First-principles data

1. BaO6 in C2/c, +1.2% shear strain between [001] and [010]: r²SCAN mean density of states in a window of roughly ±0.4 eV centred on EF 0.616 states/eV per atom, total energy per atom referenced to zero strain 0.170 meV/atom, tangential stress 0.258 GPa
2. Pt7Si in Fm-3m: GFN1-xTB (tight binding) elastic stiffness coefficient c11 198.2 GPa, elastic stiffness coefficient c12 169.0 GPa, elastic stiffness coefficient c44 -14.20 GPa
3. Ba2SnTiO6 in Fm-3m: r²SCAN E_f -2.98 eV/atom
4. BiCsSe2 in #166: GGA-PBEsol E_f -0.79 eV/atom